First-principles data

* CrGaSe3 [P2_1/m]: HISS hole mass (harmonic mean over directions) 0.463 m_e, largest spin moment on one atom 3.184 μB
* Sr2YSbO6 [R-3]: rVV10 hole mass (harmonic mean over directions) 3.326 m_e
* K4LiAg3Ti2S8 [P1]: DFT (PBEsol) (remark: doubtful: the gap is so narrow that the bands may be inverted) hole mass (harmonic mean over directions) 1.069 m_e
* InAlBP3 [P3m1]: r2SCAN meta-GGA hole mass (harmonic mean over directions) 0.274 m_e
* Rb2TeBr4I2 [I4/m]: LAK hole mass (harmonic mean over directions) 1.065 m_e
* MgHg2Zn2Te5 [R3m]: r2SCAN+SOC hole mass (harmonic mean over directions) 0.092 m_e
* K2Rh2SeS3 [Cm]: DFT (PBEsol) hole mass (harmonic mean over directions) 1.269 m_e, shear modulus (Hill average) 35.23 GPa, Young's modulus (Hill average) 90.08 GPa, highest zone-centre vibration of the computed cell 322.8 cm⁻¹, energy of mixing from KRhSe2 and KRhS2 in the P-3m1 structure 8.096 meV/atom, Poisson's ratio (Hill average) 0.279
* LaCrCl5F [I4mm]: PBEsol+U (remark: doubtful) hole mass (harmonic mean over directions) 1.965 m_e